First-principles data

1. Pb2FeNbO6 in Fm-3m, +0.8% uniaxial strain along [110]: PBEsol (remark: not the ground state) spin polarisation in the vicinity of the Fermi level 7.39 %, highest spin magnetic moment among all atomic sites 3.893 μB, E_strain 0.308 meV/atom, uniaxial stress (+ tensile, − compressive) 1.224 GPa; vs measured: unstrained PbFe0.5Nb0.5O3 (alloy, rhombohedral perovskite, R3): ordered moment 2.55 μB (polycrystal, for Fe, 4.2 K, neutron diffraction)
2. CaLa₂RhO₆ in R-3, (0001) plane strained biaxially by -2.25%: OFR2 spin polarisation in the vicinity of the Fermi level -92.08 %, highest spin magnetic moment among all atomic sites 0.606 μB
3. Co₂Ga₂Se₅ in P-3m1, lattice fixed to that of Mn₂Ga₂Se₅: r²SCAN+rVV10 (remark: doubtful) spin polarisation in the vicinity of the Fermi level 67.86 %
4. L21 MnCo₂Al: mBEEF spin polarisation in the vicinity of the Fermi level 30.59 %, highest spin magnetic moment among all atomic sites 2.963 μB